Computed values

| Crystal | Space group | System | Method | Remark | Result |
|---|---|---|---|---|---|
| amorphous gallium zinc oxide with an atomic Ga:Zn ratio of 1:5 | - | Zn atom (bonded to 4 O; 3.07 Å from the defect) at interstitial H (charge -1; as a hydroxyl; nearest metals Zn at 2.2 Å, Zn at 2.4 Å, Zn at 2.4 Å, Zn at 2.4 Å and Zn at 2.8 Å) | DFT-r2SCAN | such values missed their lab check; a learned potential made the glass; it may ionize in a larger cell; metals trap two of the electrons, and in HSE06 such forms are almost never as stable as charge +1; includes a lasting rearrangement of the glass | quadrupole coupling C_Q of ⁶⁷Zn 15.8 MHz; field-gradient asymmetry η 0.24 |
| Mg ad-cluster of 5 atoms on Ir(111) | - | energetically preferred 3D or upright adsorption geometry | r2SCAN+rVV10 | - | shortest Mg-Mg distance within the cluster 2.98 Å; shortest distance to a surface Ir atom 2.58 Å; net Bader charge on the cluster 4.32 e; net Hirshfeld spin moment on the cluster 0.0 μB; adhesion energy against the free cluster frozen in this shape (positive if bound) 11.30 eV |
| BaTiO3 perovskite with 2 N on O sites and 1 oxygen vacancy per 8 f.u. | - | stress-free P1 cell, most stable ordering found, pseudocubic frame with a ≤ b ≤ c | DFT-PBEsol | not checked against measurements; the cell is polar, so this may be a frozen ferroelectric's response; includes local shifts around the defects | ionic polarization from formal charges 19.2 μC/cm² |
| Ga2O3 in the amorphous state | - | O atom (neighbours Ga at 1.83 Å (which has 4 O), Ga at 1.88 Å (4 O), Ga at 1.90 Å (4 O); 3.37 Å from the defect) at an O vacancy holding one H (charge -1; as H on metal; the missing O was bonded to 3 Ga; nearest metals Ga at 1.9 Å, Ga at 2.0 Å, Ga at 2.2 Å, Ga at 3.0 Å and Ga at 3.2 Å) | HSE06 ΔSCF on r2SCAN geometries | not checked against measurements; a learned potential made the glass; metals trap two of the electrons; without the cell's charged background, about 0.2 eV higher per unit of positive charge | core-level O 1s binding-energy shift (relative to its element's mean in the defect-free film) 0.40 eV |
| HfZrO4 | Pc | S at the O position, at an O site coordinated by 2 Hf and 1 Zr (mean distance 2.11 Å), magnetic moment 1 μB in charge state +3 and 0 μB in charge state +2, metastable configuration in charge state +3 | DFT-r2SCAN | one charge is never the lowest (negative U); one charge would lose its carrier to a band; such energies were too low in their lab check | vertical emission energy if radiative (electron capture at charge +3) 3.59 eV |
| H/Si(001)-(2×1) (fully covered apart from the reacting sites) | - | band of the Si-Cl stretch of Cl bonded to Si (2 modes per cell) at the reacting site after the step SiH2Cl2(g) → SiH2Cl* + Cl* (at the two atoms of one dimer (bare Si and bare Si)), cell area 2.4 nm² | DFT-PBEsol | the product may have lower forms | mean length of the stretching bonds 2.077 Å |
| Co at the coherent interface of Cu(111) with two sheets of h-BN | - | one solute atom per 0.66 nm², matched at 1:1 surface cells, rotated by 0°, BN strained by 0.7% and 0.7% | RPBE+D4 | not checked against measurements; an idealized interface, with no sites tried inside the BN | segregation energy from a substitutional site in bulk Cu (negative if bound) (most stable site) 0.03 eV |
| aqueous etching of the Ge-O bond in a Ge(GeH3)2(OH)-OGeH3 cluster modelling native germanium oxide by anionic OH⁻ | - | 1 M etchant, 3 more waters treated explicitly, associative channel | ωB97M-V/SMD//B3LYP-D4 | this method missed its lab check | Gibbs energy of the reactant complex relative to the separated reactants (25 °C) 14.5 kJ/mol; Gibbs energy of the first transition state relative to the separated reactants (Ge-O forms and H transfer, 25 °C) 39.6 kJ/mol; Gibbs energy of the intermediate relative to the separated reactants (adduct, 25 °C) 23.2 kJ/mol; Gibbs energy of the second transition state relative to the separated reactants (Ge-O breaks, 25 °C) 32.1 kJ/mol; Gibbs energy of the product complex relative to the separated reactants (25 °C) 16.3 kJ/mol |
| rhombohedral perovskite LaAlO3 | - | Hf-Si pair (Hf_Al–Si_Al), charge +2, C1 symmetry, atom: the defect's Si, with 6 O as neighbours | DFT-r2SCAN | - | single-atom (Einstein) wavenumber (stiffest axis, with all other atoms held) 534 cm-1; single-atom (Einstein) wavenumber (middle axis, with all other atoms held) 481 cm-1; single-atom (Einstein) wavenumber (softest axis, with all other atoms held) 473 cm-1 |
| zinc-blende ZnS | F-43m | Sn on Zn's site, charge 0 | DFT-r2SCAN | such values missed their lab check, which had only other elements | initial-state S 2p binding-energy shift from the perfect crystal (mean over 3 atoms 2.7 Å from the defect's centre, the lower in value of 2 sorts there) -0.39 eV; initial-state S 2p binding-energy shift from the perfect crystal (one atom 2.7 Å from the defect's centre, the higher in value of 2 sorts there) 0.11 eV; initial-state Zn 2p binding-energy shift from the perfect crystal (mean over 3 atoms 3.6 Å from the defect's centre) 0.03 eV; initial-state Zn 2p binding-energy shift from the perfect crystal (mean over 6 atoms 4.0 Å from the defect's centre) 0.00 eV; initial-state Zn 2p binding-energy shift from the perfect crystal (mean over 3 atoms 4.1 Å from the defect's centre) 0.06 eV; initial-state S 2p binding-energy shift from the perfect crystal (mean over 3 atoms 4.1 Å from the defect's centre) 0.07 eV |
| a shorted capacitor of polar (Pca21) HfO2 (001) between Mo(110) electrodes | - | 8 cation planes thick, bcc Mo strained to fit the film, abrupt single-domain model, polarization counted from cubic fluorite, with 1/2 O removed for each outermost cation at its top interface, polarized toward the top interface | PBEsol on r2SCAN+rVV10 geometries | not checked against measurements | out-of-plane electric field in the film (negative if it opposes the polarization) -3.8 MV/cm |
| TaN | P-6m2 | P bound to the Ta vacancy, P coordinated by 2 N, vacancy formation energy included, P referenced to P2 gas and removed Ta to elemental Ta | r2SCAN+rVV10 on rescaled r2SCAN geometries | not checked against measurements | solution energy (without zero-point energy) 4.25 eV; solution energy (with zero-point energy from r2SCAN) 4.27 eV |